* Nb2Mo (I4/mmm), no spin: r²SCAN mass per unit volume 9.11 g/cm^3, cohesive energy of the solid 6.26 eV per atom, density of states at the Fermi level 0.85 per eV per atom
* Mn2ZrSn (Fm-3m): r²SCAN mass per unit volume 7.51 g/cm^3, cohesive energy of the solid 4.06 eV per atom, density of states at the Fermi level 0.55 per eV per atom
* LiCrVCl6 (Pnn2): GGA-PBE mass per unit volume 2.80 g/cm^3, decomposition energy ΔEd (compound minus competing phases) 22 meV per atom, cohesive energy of the solid 3.52 eV per atom
* Ag4Mn3O8 (P4132): r²SCAN+U mass per unit volume 6.53 g/cm^3, decomposition energy ΔEd (compound minus competing phases) 50 meV per atom
* RbZnBi (P63/mmc): r²SCAN mass per unit volume 5.50 g/cm^3, decomposition energy ΔEd (compound minus competing phases) -45 meV per atom
* Ca2MgMn2As2O2 (I4/mmm): r²SCAN mass per unit volume 4.49 g/cm^3, decomposition energy ΔEd (compound minus competing phases) 46 meV per atom, cohesive energy of the solid 4.48 eV per atom
* α-AgVO3: r²SCAN+U mass per unit volume 4.75 g/cm^3, decomposition energy ΔEd (compound minus competing phases) 7 meV per atom; vs lab value: AgVO3 (orthorhombic): density 5200 kg/m³, or 5.2 g/cm³
* EuMg2Ge2 (P4/mmm): r²SCAN mass per unit volume 5.14 g/cm^3, decomposition energy ΔEd (compound minus competing phases) 24 meV per atom, cohesive energy of the solid 3.19 eV per atom, density of states at the Fermi level 0.46 per eV per atom
* Ni2ScO4 (I41/a): r²SCAN mass per unit volume 5.64 g/cm^3, decomposition energy ΔEd (compound minus competing phases) 59 meV per atom, cohesive energy of the solid 5.58 eV per atom
* Na3Hg2 (P42/mnm): GGA-PBE mass per unit volume 5.41 g/cm^3, decomposition energy ΔEd (compound minus competing phases) -4 meV per atom, cohesive energy of the solid 0.95 eV per atom, density of states at the Fermi level 0.43 per eV per atom; vs lab value: density 5.66 g/cm³ (Na3Hg2 type, X-ray density from lattice parameters)
* NaOsO3 (R-3c): r²SCAN mass per unit volume 7.95 g/cm^3, cohesive energy of the solid 4.98 eV per atom
* InRh(BO3)2 (R-3): r²SCAN+rVV10 mass per unit volume 5.75 g/cm^3, decomposition energy ΔEd (compound minus competing phases) 15 meV per atom, cohesive energy of the solid 5.87 eV per atom
* GdNiBi (F-43m): r²SCAN mass per unit volume 10.32 g/cm^3, decomposition energy ΔEd (compound minus competing phases) 4 meV per atom, cohesive energy of the solid 4.37 eV per atom
* Cs3CoO3(O3) (Ima2): r²SCAN+U mass per unit volume 3.58 g/cm^3
* tetragonal perovskite PbVO3: r²SCAN mass per unit volume 7.44 g/cm^3, decomposition energy ΔEd (compound minus competing phases) 25 meV per atom, cohesive energy of the solid 5.33 eV per atom
* (POCl3)(Cl2) (Cm): PBE+D3 mass per unit volume 1.86 g/cm^3
* CuCdO2 (C2): r²SCAN mass per unit volume 7.12 g/cm^3, cohesive energy of the solid 3.58 eV per atom
* MgAlSi (Pnma): r²SCAN mass per unit volume 2.51 g/cm^3, decomposition energy ΔEd (compound minus competing phases) 77 meV per atom, cohesive energy of the solid 3.35 eV per atom, density of states at the Fermi level 0.24 per eV per atom
* Ti2Fe2Sn (P4/mbm): r²SCAN mass per unit volume 6.96 g/cm^3, decomposition energy ΔEd (compound minus competing phases) 144 meV per atom, cohesive energy of the solid 4.53 eV per atom, density of states at the Fermi level 0.62 per eV per atom
* ZrFe6Al6 (Immm): r²SCAN mass per unit volume 5.48 g/cm^3, decomposition energy ΔEd (compound minus competing phases) -13 meV per atom, cohesive energy of the solid 4.60 eV per atom, density of states at the Fermi level 0.45 per eV per atom
* Cs2Cd3Te4 (P42/nnm): r²SCAN+rVV10 mass per unit volume 5.49 g/cm^3, decomposition energy ΔEd (compound minus competing phases) 19 meV per atom, cohesive energy of the solid 2.58 eV per atom; vs lab value: Cs2Cd3Te4 (phase not stated): density 5.54 g/cm³
* BaPdF4 (I4/mcm): GGA-PBE mass per unit volume 4.93 g/cm^3, decomposition energy ΔEd (compound minus competing phases) -14 meV per atom, cohesive energy of the solid 4.28 eV per atom; vs lab value: density 5.16 g/cm³ (KBrF4 type, X-ray)
* CsFeNbO4 (I-4): GGA-PBE mass per unit volume 3.59 g/cm^3, decomposition energy ΔEd (compound minus competing phases) 73 meV per atom, cohesive energy of the solid 5.62 eV per atom, density of states at the Fermi level 0.71 per eV per atom
* YCuGe (P63/mmc): r²SCAN mass per unit volume 6.51 g/cm^3, decomposition energy ΔEd (compound minus competing phases) -60 meV per atom, cohesive energy of the solid 4.73 eV per atom, density of states at the Fermi level 0.31 per eV per atom
* Sc2Sb (P4/nmm): GGA-PBE mass per unit volume 5.01 g/cm^3, decomposition energy ΔEd (compound minus competing phases) -20 meV per atom, cohesive energy of the solid 4.43 eV per atom, density of states at the Fermi level 0.76 per eV per atom
* Ba2SrMoO6 (I4/m): r²SCAN mass per unit volume 5.85 g/cm^3, decomposition energy ΔEd (compound minus competing phases) -14 meV per atom, cohesive energy of the solid 5.72 eV per atom
* FeOF (Pbca): r²SCAN+U mass per unit volume 4.42 g/cm^3, decomposition energy ΔEd (compound minus competing phases) -1 meV per atom; vs lab value: FeOF (rutile, P42/mnm): density 4.55 g/cm³ (single crystal, X-ray density, X-ray cell)
* cubic K2SiH6 (Fm-3m): r²SCAN mass per unit volume 1.60 g/cm^3, decomposition energy ΔEd (compound minus competing phases) -84 meV per atom, cohesive energy of the solid 2.52 eV per atom
* K2SiO3 (Cmcm): r²SCAN mass per unit volume 2.59 g/cm^3, decomposition energy ΔEd (compound minus competing phases) 15 meV per atom, cohesive energy of the solid 5.00 eV per atom; vs lab value: K2SiO3 (orthorhombic): density 2.417 g/cm³
* HfRuPt2 (P4/mmm): r²SCAN mass per unit volume 17.80 g/cm^3, cohesive energy of the solid 6.88 eV per atom, density of states at the Fermi level 0.59 per eV per atom
* NiSe (R3m): GGA-PBE mass per unit volume 7.09 g/cm^3, decomposition energy ΔEd (compound minus competing phases) 4 meV per atom, cohesive energy of the solid 3.97 eV per atom, density of states at the Fermi level 0.57 per eV per atom; vs lab value: density 7.114 g/cm³ (γ, millerite type, powder, X-ray); NiSe (phase not stated): cohesive energy 728 kJ/mol (heats of formation)
* LiMgAgC4 (C2): r²SCAN mass per unit volume 2.98 g/cm^3, cohesive energy of the solid 4.85 eV per atom